compound & symmetry & system & method & density of electronic states g(E) within roughly 0.2 eV on either side of the Fermi level [states/eV per atom] \\
\hline
YPdGeSi & Cmcm & in the YNiGeSi lattice & r²SCAN & 0.300 \\
ZrTiVN3 & P3m1 & -3% (11-20) biaxial strain & SCAN+rVV10 & 0.509 \\